A surface Zr atom (bonded to 6 O; 1.3 Å below the adsorbate-free surface's top heavy atom) beside the adsorbed product of the step O-H* + (O)2Zr(NMe2)2* → (O)3Zr(NMe2)* + HNMe2 (earlier: Zr(NMe2)4 binds at O-H and loses NMe2 as HNMe2, then the grafted group loses NMe2 as HNMe2 to another O-H) on hydroxylated ($\bar{1}$11) surface of monoclinic ZrO$_{2}$ with 4.5 bridging OH groups per nm² (surface concentration Γ = 0.75 nm⁻²) was studied in r2SCAN ΔSCF on r2SCAN+rVV10 geometries (remark: its lab check passed, but had no case like this; its calibration, in a metal, may not carry over; the product may have lower forms; less sure, as electrons probably drifted into a level that the hole pulls down; less sure for a transition metal in a compound), where its core-level Zr 3d5/2 binding energy (from the vacuum level of the adsorbate-free surface, calibrated to one measured line) equals 186.40 eV.
A Zr atom (in Cl2Zr; bonded to 2 Cl, and to 3 N of the surface) of reacted ZrCl4 (split into Cl2Zr (on N and Si) and 2 × Cl (on Si)) on clean β-Si$_{3}$N$_{4}$(10$\bar{1}$0) surface (surface concentration Γ = 0.76 nm⁻²) was studied in HSE06 ΔSCF on r2SCAN+rVV10 geometries (remark: its lab check passed, but had no case like this; its calibration, in a metal, may not carry over; other products may be lower; less sure, as electrons probably drifted into a level that the hole pulls down; less sure for a transition metal in a compound), where its core-level Zr 3d5/2 binding energy (from the vacuum level of the adsorbate-free surface, calibrated to one measured line) equals 187.79 eV.